Crystal  Symmetry  Case  Functional  Shortest O-W distance [Å]  Distance of O from the nearest ideal N site (a vacated one) [Å]
WN  Pm-3m, no. 221  V_N–O complex, O adjacent to 4 W  r2SCAN  2.12  0.00